At the DFT (r2SCAN) level, triclinic Ni2Pt5CoFe8 in P1, triclinic (closely spaced dopants) shows an electronic density of states near the Fermi level (within about 0.4 eV) of 0.646 states/eV per atom, an electron spin polarization in an energy window around E_F of -58.23 %, a net μ_spin per cell of 59.03 Bohr magnetons, a maximum site-projected spin moment of 3.257 Bohr magnetons and an energy change ΔE on forming the pair from isolated defects of -0.114 eV. According to DFT (r2SCAN), orthorhombic SnMo4V in Cmmm, orthorhombic has a theoretical band gap of 0.00 eV. According to DFT (r2SCAN), a (110) slab of monoclinic Cu5Rh2 in C2/c, monoclinic (8.3 Å thick layer) has an electronic density of states near the Fermi level (within about 0.2 eV) of 1.018 states/eV per atom. At the hybrid DFT (HSE06) level, the point defect P_N in rhombohedral AuBa2N in R-3m, rhombohedral (on 1 of 13 sublattice sites) shows a theoretical largest gap near E_F of 1.222 eV and a theoretical HOMO-LUMO energy gap ΔE_HL of 1.222 eV. At the TASK level, the point defect Ag_Si (site 1 of 3) in open-framework elemental silicon (Si24) in Cmcm, orthorhombic (2.78% Ag doping) (remark: doubtful) shows a net μ_spin per cell of 0.996 Bohr magnetons. At the TASK level, rhombohedral HoNaS2 in R-3m, rhombohedral (remark: not the ground state) shows a magnetic moment of 1.00 μ_B/atom. At the DFT-LDA level, a neutral H interstitial in La5GeSe4 in I4/m (30-atom cell, from the pure elements) (remark: doubtful: it includes the strain energy of another functional's geometry) shows an energy of formation of -0.13 eV. According to SCAN+rVV10, the neutral point defect Rh_Mg in cubic RhIrTiMg in F-43m, cubic (32-atom cell, μ_i = μ_i(pure element)) (remark: doubtful: it includes the strain energy of another functional's geometry) has an energy of formation of 2.64 eV. According to MGGAC, the (010) surface of LaPdCuSn2 in P21/m (13.4 Å film) has a work function of 4.21 eV. According to PBEsol+D3(BJ), a (11-20) slab of rhombohedral potassium lanthanum sulfide (KLaS2) in R-3m, rhombohedral (12.7 Å thick layer) has a conduction band minimum below the vacuum level of 2.14 eV. According to DFT (PBEsol), a (10-10) slab of hexagonal SnCo in P63/mmc, hexagonal (10.0 Å thick layer) has a work function of 4.32 eV. At the DFT (PBEsol) level, Ti substituting for Zr in Hf2ZrNbN4 in P-6m2 (1 in 4) shows an electronic density of states near the Fermi level (within about 0.4 eV) of 0.347 states/eV per atom.